formula & method & static relative permittivity & measured \\
\hline
trirutile zinc tantalate & r2SCAN+D4 & 38.3 & ZnTa2O6 (Pbcn): static permittivity 38 (ceramic, 298 K) \\